PbAs2O6 (space group P-31m), Tl on Pb's site by HSE06 hybrid DFT => transition level above valence band (+1/0) 0.92 eV, transition level below conduction band (+1/0) 2.94 eV, transition level above valence band (0/-1) 1.44 eV, transition level below conduction band (0/-1) 2.42 eV
ZrNiAl-type YbPdSn, (10-10) facet, outermost layer a half layer of YbPdSn, subsurface Sn by r2SCAN meta-GGA => work function 3.77 eV
corundum Al2O3, migration of the Zr interstitial, 4+ charge state by HSE06 hybrid DFT (remark: 2 of the search's elastic bands or relaxations gave no result, which could hide a lower path) => migration barrier (in all three dimensions) 4.19 eV
monoclinic Ga2O3, complex of a substitutional Ge impurity at the Ga site and a Ga vacancy by HSE06 hybrid DFT (remark: shallow levels aren't counted) => lowest stable charge -2 e
Nb0.733Ta0.267C (space group Fm-3m), configurationally random alloy by r2SCAN meta-GGA => mean nearest neighbour distances (Nb–C) 2.24 Å, mean nearest neighbour distances (Ta–C) 2.23 Å
α-GaN, complex of a substitutional Li impurity at the Ga site and a substitutional Sn impurity at the Ga site by r2SCAN meta-GGA => transition level above valence band (+1/0) -0.11 eV, transition level above valence band (0/-1) 0.38 eV
Fe2MnAl (space group I4mm), dilute-limit Cu incorporation by r2SCAN meta-GGA (remark: it replaces Mn; with a chemical potential of -0.05 eV for the replaced atom) => heat of solution from its element -0.03 eV
SnP4O12 (space group Pbcn), (010) facet, outermost layer SnP2O4, subsurface 2 O, from the bulk band edges by r2SCAN meta-GGA => ionization energy 8.75 eV
Nd(SO4)(OH) (space group P2_1/c), H vacancy by HSE06 hybrid DFT (remark: 4f levels left out) => transition level above valence band (+1/0) 1.37 eV, transition level below conduction band (+1/0) 6.01 eV, transition level above valence band (0/-1) 2.28 eV, transition level below conduction band (0/-1) 5.10 eV
HfZr3O8 (space group P1), O vacancy, site 1a at 0.34 0.36 0.4 by r²SCAN with HSE06 band edges (remark: further charges may be stable) => transition level above valence band (-1/-2) 4.95 eV, transition level below conduction band (-1/-2) 0.59 eV
Cu2Al2Te3Se (space group C2), Mg on Al's site by HSE06 hybrid DFT => transition level above valence band (0/-1) 0.06 eV, transition level below conduction band (0/-1) 1.99 eV
Ba2PtZn3 (space group Fmmm), (010) surface, ending in half a plane of BaZn2 over BaPtZn by r2SCAN meta-GGA => tensile surface stress averaged over directions 0.1 N/m
MgZnSe2 (space group Pna2_1), Se on the Zn site by r²SCAN+rVV10 with HSE06 band edges => transition level above valence band (+2/+1) 0.34 eV, transition level below conduction band (+2/+1) 2.79 eV, transition level above valence band (+1/0) 0.77 eV, transition level below conduction band (+1/0) 2.35 eV, transition level above valence band (0/-2) 1.94 eV, transition level below conduction band (0/-2) 1.19 eV
Pb4ZrTi3O12 (space group I4mm), (100) facet, outermost layer Pb4O4, subsurface ZrTi3O8, from the bulk band edges by r2SCAN meta-GGA => ionization energy 4.87 eV
Ca4Ru (space group Ibam) by r²SCAN+rVV10 => exfoliation energy 52.1 meV/Å², exfoliation energy 244 meV/atom, layer states at Fermi level 0.91 per eV per atom, layer work function 2.76 eV, layer thickness between outermost nuclei 4.26 Å
Rb3GePSe7 (space group P-1), Ge vacancy by r²SCAN+rVV10 with HSE06 band edges (remark: further charges may be stable) => emission width at 300 K (hole capture at charge -2) 0.35 eV
MgRhCuAu (space group Pmmm), (111) facet, outermost layer MgRhCuAu, subsurface MgRhCuAu by r2SCAN meta-GGA => tensile surface stress averaged over directions 1.7 N/m
BaPd2S4 (space group P2_1/m), neutral Ba vacancy, Ba-rich by r2SCAN meta-GGA => formation energy 6.89 eV
Ba2YAlSe5 (space group P-1), Ba on the Y site by r²SCAN+rVV10 with HSE06 band edges => emission width at 300 K (electron capture at charge 0) 0.44 eV
BaO3 (space group Aea2), (010) facet, outermost layer O, subsurface BaO, from the bulk band edges by HSE06 hybrid DFT => ionization energy 5.72 eV
Cu2V6O15 (space group P-1) by r2SCAN meta-GGA => calculated band gap 0.00 eV
HgCd4O5 (space group I4/m), (100) facet, outermost layer HgO, subsurface CdO and, on the other side, outermost layer CdO, subsurface CdO and CdO by r2SCAN meta-GGA => mean surface energy 0.90 J/m², mean tensile surface stress averaged over directions 1.8 N/m
Hf3GeO8 (space group I-42m), Sb on Ge's site by r²SCAN with HSE06 band edges => emission width at 300 K (hole capture at charge -1) 0.71 eV
BiScTeO6 (space group P-31c), (10-12) facet, outermost layer O, subsurface O and O by r2SCAN meta-GGA => outer atoms move out from slab middle (O) -0.03 Å